Simulation summary

HSE06 on r2SCAN geometries gives a Ga atom (bonded to 4 O; to 5 O without the defect; 2.20 Å from the defect) at an O vacancy holding one H (charge -1; as H on metal; the missing O was bonded to 1 In, 2 Ga and 1 Zn; nearest metals Ga at 1.8 Å, Ga at 2.2 Å, In at 2.5 Å, Ga at 3.0 Å and Zn at 3.2 Å) in amorphous In-Ga-Zn oxide (In:Ga:Zn = 3:2:1) (remark: such values missed their lab check; a learned potential made the glass; it may ionize in a larger cell; metals trap two of the electrons, and in HSE06 such forms are almost never as stable as charge +1; includes a lasting rearrangement of the glass) a ⁷¹Ga quadrupole coupling constant (C_Q) of 25.6 MHz.
r²SCAN gives a Ga atom (bonded to 5 O; to 4 O without the defect; 2.35 Å from the defect) at an O vacancy (charge +2; the missing O was bonded to 3 Ga; nearest metals Ga at 1.6 Å, Ga at 2.4 Å, Ga at 3.1 Å, In at 3.3 Å and Ga at 3.6 Å) in amorphous InGaO_x (In/Ga = 1/5) (remark: such values missed their lab check; a learned potential made the glass; includes a lasting rearrangement of the glass) a ⁷¹Ga quadrupole coupling constant (C_Q) of -20.7 MHz and an EFG asymmetry parameter η of 0.63.